Computed values

Q: What does r2SCAN give for CaLa2Au3 (space group Cmmm)?
A: The E_f is -0.8 eV/atom.

Task: estimate the r2SCAN result for BaSrInNbO6 (space group F-43m).
Answer: E_f -2.9 eV/atom